Calculated properties

hybrid DFT (HSE06) gives Mg₄SiGeO₈ (F-43m) (biaxially strained by +0.75% in the (001) plane) a calculated band gap of 5.89 eV.
hybrid DFT (HSE06) gives CuY₃O (P4/mbm) (remark: doubtful: it includes the strain energy of another functional's geometry) an E_f of -1.23 eV/atom.
r2SCAN+D3(BJ) gives C₆H₈As₂O₄S (P2₁/m) a volume per atom of 13.6 A^3/atom.
DFT (r2SCAN) predicts that Hf3NbCN3 (Amm2) (-1.5% biaxial strain in the (001) plane, other dimensions held) has an average DOS within approximately ±0.2 eV of the Fermi level of 0.278 states/eV per atom and an average in-plane stress (σ_xx + σ_yy)/2 (tensile > 0) of -11.85 GPa.
PET-OMat-S (machine-learned potential) predicts that LuFeSi (P4/nmm) (remark: without LO-TO splitting) has a highest-frequency Γ mode without LO–TO splitting of 381 cm^-1.
PET-OMat-S (machine-learned potential) gives V₂MgS₄ (Pnnm) a bulk modulus B_0 of 90 GPa.
HSE12s gives C₁₀H₁₀Cl₂CdN₆O₂ (P-1) (external pressure of 3 GPa) a calculated smallest valence-to-conduction band gap at the same k-point of 3.689 eV.
DFT (PBEsol) gives Ni₂CoFeB₄ (Pm) ([100] axis strained uniaxially by -3%) an average DOS within approximately ±0.2 eV of the Fermi level of 0.397 states/eV per atom, an elastic strain energy of 8.883 meV per atom and a σ (uniaxial, tension positive) of -12.60 GPa.